{"compound": "cubic Y2O3", "space_group": "Ia-3", "system": "Si on O's site", "method": "r2SCAN with HSE06 band edges", "remark": "the host's gap may be too narrow", "transition level above valence band (0/-2) [eV]": 4.81, "transition level below conduction band (0/-2) [eV]": 0.85}
{"compound": "a vacancy of Se beside a vacancy of Se in the same plane in free-standing monolayer 2H-MoSe2", "method": "r2SCAN+rVV10 + spin-orbit coupling", "remark": "such values missed their lab check", "transition level above valence band (+1/0) [eV]": -0.55, "transition level below conduction band (+1/0) [eV]": 2.01, "transition level relative to the vacuum level (+1/0) [eV]": -6.03, "transition level above valence band (0/-1) [eV]": 1.10, "transition level below conduction band (0/-1) [eV]": 0.37, "transition level relative to the vacuum level (0/-1) [eV]": -4.38}